Crystal	Space group	Method	Result	experiment
PbAl5Ba5	P-6m2	r2SCAN	theoretical density 4.74 g cm⁻³; decomposition energy ΔEd (compound minus competing phases) -17 meV/atom; cohesive energy 3.25 eV per atom; density of states at the Fermi level 0.33 per eV per atom	-
La4O4Se3	Amm2	PBE	theoretical density 6.06 g cm⁻³; decomposition energy ΔEd (compound minus competing phases) -37 meV/atom; cohesive energy 6.24 eV per atom	density 6.19 g/cm³ (single crystal, directly measured density)
CrRbO2	R-3m	r2SCAN	theoretical density 5.42 g cm⁻³; cohesive energy 4.50 eV per atom	-
ThPSe	P4/nmm	r2SCAN	theoretical density 8.07 g cm⁻³; cohesive energy 5.59 eV per atom; density of states at the Fermi level 0.20 per eV per atom	-
Fe2WGe	Fm-3m	PBE	theoretical density 12.00 g cm⁻³; decomposition energy ΔEd (compound minus competing phases) 154 meV/atom; cohesive energy 5.42 eV per atom; density of states at the Fermi level 0.60 per eV per atom	-
K35F39	I4/mmm	r2SCAN+rVV10	theoretical density 2.59 g cm⁻³; decomposition energy ΔEd (compound minus competing phases) 8 meV/atom; cohesive energy 3.72 eV per atom; density of states at the Fermi level 0.00 per eV per atom	-
Pb5Hg7Pd2Rh4	Cm	r2SCAN+rVV10	theoretical density 13.39 g cm⁻³; cohesive energy 3.05 eV per atom; density of states at the Fermi level 0.41 per eV per atom	-
Si2ON2	Pnma	r2SCAN	theoretical density 2.63 g cm⁻³; decomposition energy ΔEd (compound minus competing phases) 49 meV/atom; cohesive energy 6.13 eV per atom	Si2ON2 (orthorhombic, Cmc21): density 2.81 g/cm³ (theoretical (full) density)